Calculations on the reaction Hf(NMe2)4 → C8H23HfN4* + H* (by C-H scission; Hf(NMe2)4 = tetrakis(dimethylamido)hafnium) at a full inhibitor layer of butanethiol (bound by BuSH → C4H9S* + ½ H2; 6.1 per nm²) on clean W(110) surface (1.48 nm² cell, gas at 10 Pa) with transition-state theory on optB88-vdW//r2SCAN+rVV10 (remark: not checked against measurements; from a constrained structure, not a true saddle; with estimated vibrations) yield a Arrhenius activation energy of the reaction from the adsorbed state (250 °C) of 7.14 eV, a log10 of the rate constant of the reaction from the adsorbed state in s⁻¹ (250 °C) of -60.3 and a log10 of the reaction probability per collision (250 °C) of -74.0.

With transition-state theory on optB88-vdW//r2SCAN+rVV10, we obtain for the reaction C6H15OSi* + H2O → C6H16OSi + OH* at a full inhibitor layer of butyl(dimethylamino)dimethylsilane (bound by SiMe2(nBu)(NMe2) + H* → SiC6H15* + C2H7N; 2.5 per nm²) on amorphous HfO₂ film surface with an areal OH density of 6.7/nm² (1.19 nm² cell, gas at 10 Pa) (remark: r2SCAN+rVV10 missed its lab check on layers' densities and losses; crowded by its periodic images; one patch of a glass that a learned potential made) a Arrhenius activation energy of the reaction from the adsorbed state (250 °C) of 0.59 eV, a log10 of the rate constant of the reaction from the adsorbed state in s⁻¹ (250 °C) of 7.5 and a log10 of the reaction probability per collision (250 °C) of -4.9.

Calculations on the reaction Ru(chd)(CO)2* + H2 → Ru(chd)(CO)2(H2) (which leaves the surface) on TiN(111), with a full layer of O in the places of the next N, and H on one O in three, carrying the product of Ru(chd)(CO)3 → Ru(chd)(CO)2* + CO (0.93 nm² cell, gas at 10 Pa) with transition-state theory on optB88-vdW//r2SCAN+rVV10 (remark: not checked against measurements) yield a Arrhenius activation energy of the reaction from the adsorbed state (250 °C) of 0.53 eV, a log10 of the rate constant of the reaction from the adsorbed state in s⁻¹ (250 °C) of 6.7, a log10 of the reverse rate constant in s⁻¹ (250 °C) of 9.1, a Arrhenius activation energy of desorption of the gaseous product (250 °C) of 0.77 eV, a log10 of the rate constant of desorption of the gaseous product in s⁻¹ (250 °C) of 10.2 and a log10 of the reaction probability per collision (250 °C) of -5.8.

With transition-state theory on optB88-vdW//r2SCAN+rVV10, we obtain for the reaction Ru(tmm)(CO)3 → Ru(tmm)(CO)2* + CO* (Ru(tmm)(CO)3 = tricarbonyl(trimethylenemethane)ruthenium) at a full inhibitor layer of (dimethylamino)dimethyl(octyl)silane (bound by SiMe2(nOct)(NMe2) → SiC12H28N* + ½ H2; 1.3 per nm²) on clean Cu(111) surface (1.48 nm² cell, gas at 10 Pa) (remark: not checked against measurements; from a constrained structure, not a true saddle; the inhibitors move aside, over an unknown barrier; the top may be a constrained point on the way into the layer; with estimated vibrations) a Arrhenius activation energy of the reaction from the adsorbed state (250 °C) of 1.13 eV, a log10 of the rate constant of the reaction from the adsorbed state in s⁻¹ (250 °C) of 1.2, a log10 of the reverse rate constant in s⁻¹ (250 °C) of 1.4 and a log10 of the forward rate per site in s⁻¹, ignoring the reverse reaction (250 °C) of -6.1.

Calculations on the reaction RuCpEt(CO)2 → Ru(C5H5)Et(CO)* + CO (RuCpEt(CO)2 = dicarbonyl(cyclopentadienyl)(ethyl)ruthenium) at a full inhibitor layer of acetic acid (bound by AcOH + OH* → C2H3O2* + H2O; 3.4 per nm²) on amorphous SiO₂ film surface with an areal OH density of 4.1/nm² (1.45 nm² cell, gas at 10 Pa) with transition-state theory on HSE06-D3(BJ)//r2SCAN+rVV10 (remark: not checked against measurements; an unconfirmed saddle; one patch of a glass that a learned potential made; the slab has a lower form; with estimated vibrations) yield a Arrhenius activation energy of the reaction from the adsorbed state (250 °C) of 2.29 eV, a log10 of the rate constant of the reaction from the adsorbed state in s⁻¹ (250 °C) of -8.9, a log10 of the reverse rate constant in s⁻¹ (250 °C) of 10.4 and a log10 of the reaction probability per collision (250 °C) of -20.7.

Calculations on the reaction MoCl5 → MoCl4* + Cl* at a full inhibitor layer of (dimethylamino)trimethylsilane (bound by SiMe3(NMe2) → SiC5H14N* + ½ H2; 2.2 per nm²) on clean Ru(10-10) surface (0.92 nm² cell, gas at 10 Pa) with transition-state theory on rev-vdW-DF2//r2SCAN+rVV10 (remark: not checked against measurements; its electronic state is in doubt; r2SCAN+rVV10's magnetism here may be an artefact; with estimated vibrations) yield a Arrhenius activation energy of the reaction from the adsorbed state (400 °C) of 0.46 eV, a log10 of the rate constant of the reaction from the adsorbed state in s⁻¹ (400 °C) of 9.8, a log10 of the reverse rate constant in s⁻¹ (400 °C) of 12.7 and a log10 of the forward rate per site in s⁻¹, ignoring the reverse reaction (400 °C) of 4.1.